1. Sr2PtH6 (Cmce), (110) surface, 7.7 Å film: PET-MAD-S 1.6 (machine-learned potential) surface formation energy 0.68 J/m²
2. trigonal ordered Ta0.5Nb0.5W2 (P-3m1, No. 164), (10-10)-oriented surface, 11.7 Å thick film: HSE (remark: doubtful: it includes the strain energy of another functional's geometry) surface formation energy 3.75 J/m²
3. hexagonal Nb4B2SnS (P-6m2, No. 187), (11-20)-oriented surface, 6.6 Å thick film: r2SCAN+SOC (remark: doubtful: it includes the strain energy of another functional's geometry) surface formation energy 2.51 J/m²
4. rhombohedral PtY2Te (R-3m, No. 166), (10-10)-oriented surface, 10.6 Å thick film: r²SCAN surface formation energy 1.12 J/m²
5. Mg3PtAu2 (P4/mmm), (101) surface, 12.1 Å film: PET-OMAD-S (machine-learned potential) surface formation energy 1.24 J/m²
6. La5PSe4 (I4/mmm), (100) surface, 8.5 Å film: GGA-PBEsol surface formation energy 1.07 J/m²
7. trigonal Al5Ag (P-3m1, No. 164), (10-10)-oriented surface, 7.4 Å thick film: GGA-PBEsol surface formation energy 1.00 J/m²
8. Mn8Co (I4/mmm), (101) surface, 9.4 Å film: GGA-PBEsol (remark: doubtful) surface formation energy 3.42 J/m²